Simulation summary

Q: What does DFT-PBE give for α-Ti (space group P63/mmc) (at 4 GPa)?
A: The electronic DOS in a window of about ±0.2 eV centered on the Fermi energy is 1.057 states/eV per atom and the mean Fermi speed is 2.776 10⁵ m/s.

Task: estimate the DFT-PBEsol result for LuCo3B2 (space group P6/mmm).
Answer: electronic DOS in a window of about ±0.2 eV centered on the Fermi energy 0.554 states/eV per atom

Task: estimate the PBE+rVV10L result for TiSTe (space group P3m1) (remark: doubtful).
Answer: electronic DOS in a window of about ±0.2 eV centered on the Fermi energy 0.429 states/eV per atom

Q: What does revPBE give for Li2AgP (space group P63/mmc) (under an applied pressure of 4.5 GPa)?
A: The electronic DOS in a window of about ±0.2 eV centered on the Fermi energy is 0.068 states/eV per atom.

Q: What does r2SCAN+rVV10 give for TiPS3 (space group R-3)?
A: The electronic DOS in a window of about ±0.2 eV centered on the Fermi energy is 0.244 states/eV per atom, the spin polarization near EF is -38.42 % and the highest spin moment of any atom is 0.848 μ_B.

Q: What does DFT (LDA) give for Ni6GaSn (space group P-6m2) ((0001) biaxial strain, ε = +2.4%) (remark: doubtful)?
A: The electronic DOS in a window of about ±0.2 eV centered on the Fermi energy is 0.686 states/eV per atom.

Q: What does GFN1-xTB (tight binding) give for CSi3 (space group P3m1)?
A: The electronic DOS in a window of about ±0.2 eV centered on the Fermi energy is 0.131 states/eV per atom.

Q: What does DFT-PBEsol give for Au3Al (space group Pm-3m) (constrained to the Au3Mg lattice)?
A: The electronic DOS in a window of about ±0.2 eV centered on the Fermi energy is 0.328 states/eV per atom, the mean Fermi speed is 10.79 10⁵ m/s, the isotropic shear modulus μ (Hill approximation) is 21.09 GPa, the Young's modulus (Voigt–Reuss–Hill average) is 60.22 GPa, the elastic constant C11 is 158.7 GPa and the elastic constant C12 is 128.9 GPa.

Q: What does DFT-PBE give for PbVNSb (space group P3m1)?
A: The electronic DOS in a window of about ±0.2 eV centered on the Fermi energy is 0.568 states/eV per atom, the mean Fermi speed is 5.954 10⁵ m/s, the spin polarization near EF is 21.33 % and the highest spin moment of any atom is 1.272 μ_B.

Q: What does DFT (LDA) give for bcc gold?
A: The electronic DOS in a window of about ±0.2 eV centered on the Fermi energy is 0.276 states/eV per atom, the mean Fermi speed is 14.21 10⁵ m/s and the structural energy difference ΔE relative to the fcc phase is 25.22 meV/atom.

Task: estimate the LDA+U result for SrCd3O4 (space group Pm-3m) (constrained to the SrEu3O4 lattice) (remark: doubtful).
Answer: electronic DOS in a window of about ±0.2 eV centered on the Fermi energy 0.052 states/eV per atom

Task: estimate the vdW-DF-C09 result for AuAg7InGa (space group Pm) (constrained to the AuAg7InSn lattice).
Answer: electronic DOS in a window of about ±0.2 eV centered on the Fermi energy 0.314 states/eV per atom

Task: estimate the PBE+D3(BJ) result for NbWS2Se2 (space group P-6m2) (-1.5% strain applied along the [0001] axis).
Answer: electronic DOS in a window of about ±0.2 eV centered on the Fermi energy 0.466 states/eV per atom, elastic strain energy 1.168 meV/atom and uniaxial stress σ (positive in tension) -1.153 GPa

Q: What does SCAN give for MoPd2NiGe2 (space group P-4m2) ((100) biaxial strain, ε = -2.4%) (remark: doubtful: the cells may differ in a second way, such as a distortion that only some of them made, so their differences needn't come from the stated change)?
A: The electronic DOS in a window of about ±0.2 eV centered on the Fermi energy is 0.974 states/eV per atom.

Q: What does DFT-PBEsol give for RhCuAl4 (space group I422) (+1% strain applied along the [001] axis) (remark: doubtful: the k-mesh, or the interpolation on it, may be too coarse)?
A: The electronic DOS in a window of about ±0.2 eV centered on the Fermi energy is 0.381 states/eV per atom.

Q: What does DFT-r2SCAN give for BaY2Zr (space group P-6m2)?
A: The electronic DOS in a window of about ±0.2 eV centered on the Fermi energy is 1.117 states/eV per atom.